Computed values

We ran hybrid DFT (HSE06) on BeZnCd₈S₄Te₆ in Pm and found that its mean distance from Be to its nearest neighbour is 2.067 Å and its mean distance from Zn to its nearest neighbour is 2.343 Å.